First-principles data

Task: estimate the TASK result for a normal C-C bond near the interface between SiO2 and the polar faces of 4H-SiC (model 4) (1.1 Å into the 4H-SiC from its (0001) silicon-face interface with SiO2 (interface 1)) (remark: one site in one model; one charge is only metastable; the defect moves or rebonds away from this site; the same calculation in HSE06 missed its lab check).
Answer: thermodynamic charge-state transition energy (+2/0) measured from the valence band top of 4H-SiC -0.44 eV and thermodynamic charge-state transition energy (+1/0) measured from the valence band top of 4H-SiC -1.63 eV